formula	system	functional	remark	result
Al(CH3)3 on Al/Ni-terminated NiAl(110) with 4.3 preadsorbed CO per nm²	cell cross-section 0.94 nm^2	optB88-vdW//rev-vdW-DF2	the same calculation in rev-vdW-DF2 missed its lab check on clean surfaces	adsorption energy (negative if bound) -1.00 eV; change in adsorption energy from the clean surface (positive if weaker) -0.07 eV
Mo-alloyed Ir(111), with a top-layer Mo fraction of 0.25	-	r2SCAN+rVV10	the added element's arrangement is assumed	work function 5.49 eV
gaseous AlH(AsH3)	name: (arsine)hydridoaluminium	ωB97M-V//ωB97X-D3(BJ)	-	Al 3s share of the orbital emptied by vertical ionization 41 %; Al 3p share of the orbital emptied by vertical ionization 32 %; H 1s share of the orbital emptied by vertical ionization 21 %; root-mean-square radius of the orbital emptied by vertical ionization 1.9 Å
CoH(PF3)4 on Al/Co-terminated CoAl(110) with 1.9 preadsorbed PF3 per nm²	cell cross-section 1.6 nm^2	optB88-vdW//rev-vdW-DF2	the same calculation in rev-vdW-DF2 missed its lab check on clean surfaces	adsorption energy (negative if bound) -0.95 eV; change in adsorption energy from the clean surface (positive if weaker) -0.22 eV